Calculated properties

compound	case	functional	remark	nuclear quadrupole coupling constant C_Q of ¹⁷O [MHz]
amorphous InGaZnO4 generated with a cooling rate of 270 K/ps	O atom (bonded to 1 In, 2 Ga and 1 Zn at 1.86 to 2.22 Å), no defects, quench #1	r2SCAN with semicore states	such values missed their lab check; a learned potential made the glass	-3.64